Sn0.74Ga0.26O1.87 glass by r²SCAN+rVV10 (remark: a learned potential made the glass) -> ρ 6.419 g/cm^3, Young's modulus 144 GPa, average cation CN 5.70, mean bond distance 2.037 Å, formation energy -1.80 eV per atom
Hf0.61Ta0.33Al0.06O2.135 glass by r²SCAN with HSE06's shift (remark: a learned potential made the glass) -> calculated Tauc-plot optical bandgap 4.99 eV, real part of the refractive index at 633 nm 2.090
La0.53Zr0.4Te0.07O1.735 glass by r²SCAN+rVV10 (remark: a learned potential made the glass) -> ρ 5.801 g/cm^3, Young's modulus 87.3 GPa, average cation CN 6.35, mean bond distance 2.314 Å, formation energy -3.52 eV per atom
Al0.28Sr0.27Hf0.23Nb0.22O1.7 glass by r²SCAN+rVV10 (remark: a learned potential made the glass) -> ρ 5.312 g/cm^3, Young's modulus 91.6 GPa, average cation CN 5.76, mean bond distance 2.165 Å, formation energy -3.31 eV per atom